* Ba5Ru4O15 (R-3m): r2SCAN net moment 0.00 μB per atom